Calculated properties

compound, case, functional, remark, mean S nearest-neighbour bond length [Å], S offset from the regular lattice position [Å], average bond length of the replaced host atom before doping [Å], direction-averaged linear strain of the lattice at zero stress [%], doping-induced linear strain coefficient β (ε = βN) [Å3], calculated strain-induced band-gap shift (dopant lattice strain only) [eV]
F-43m SiGe with [S_Si] = 1.5×10²¹ cm⁻³ (6.25% of Si sites), "ordered alloy, neutral dopants in a periodic supercell, undoped r2SCAN lattice parameters, -43m site symmetry", r²SCAN, "not checked against measurements; another form is close in energy, and other methods may prefer it", 2.527, 0.00, 2.402, 0.169, 1.15, 0.008